DFT-r2SCAN run on KTlO (space group C2/m) finished: electron effective mass = 0.43 mₑ
r2SCAN+rVV10 run on Bi3Te4O10Cl5 (space group C2/m) finished: electron effective mass = 0.67 mₑ
DFT-r2SCAN run on Nd(IO3)3 (space group P21/c) finished: electron effective mass = 2.80 mₑ
r2SCAN+rVV10 run on KLuTe2 (space group P63/mmc) finished: electron effective mass = 0.47 mₑ